Computed values

r2SCAN gives the (101) face of Mn3Co4Ge (I4/mmm, No. 139) (a half layer of Co termination above Ge) a work function of 4.5 eV.
r2SCAN predicts that the (010) face of Fe5Co (Cmmm, No. 65) (2 Fe termination above FeCo) has a work function of 4.9 eV.
r2SCAN gives the (100) face of ScPdGa (Pnma, No. 62) (Sc termination above Ga) a work function of 2.9 eV.
r2SCAN predicts that the (0001) surface of Ti3IrPtIn3 (P-6) (ending in 3 Ti over IrPtIn3) has a work function of 3.0 eV.